1. GaHg$_{2}$NaS$_{4}$ [P1]: optB88-vdW (remark: doubtful: it includes the strain energy of another functional's geometry) relative energy vs. I$\bar{4}$2m ordering 20.89 meV/atom
2. InAuMg$_{2}$S$_{4}$ [Amm2]: PET-OMAD-S (machine-learned potential) relative energy vs. I$\bar{4}$2m ordering 41.41 meV/atom
3. CrZn$_{2}$S$_{4}$ [Aem2]: LDA (remark: doubtful: it includes the strain energy of another functional's geometry) relative energy vs. I$\bar{4}$2m ordering 74.82 meV/atom
4. GaZn$_{2}$AgO$_{4}$ [Ama2]: PBEsol (remark: doubtful: it relaxed to a cell whose proportions differ from the given one's by over 8%) relative energy vs. I$\bar{4}$2m ordering 41.00 meV/atom